Computed values

transition-state theory on optB88-vdW//r2SCAN+rVV10 run on amorphous SiO2 with 4.1 OH per nm², trichloro(cyclopentadienyl)hafnium adsorbed on a full inhibitor layer of (dimethylamino)trimethylsilane (bound by SiMe3(NMe2) + H* → SiC3H9* + C2H7N; 2.8 per nm²), less one molecule per cell,, 1.45 nm² cell, gas at 10 Pa (remark: not checked against measurements; one patch of a glass that a learned potential made; the slab has a lower form; with estimated vibrations) finished: log10(equilibrium coverage) of the molecularly adsorbed species at 250 °C, as a fraction of sites and with reactions neglected = -5.5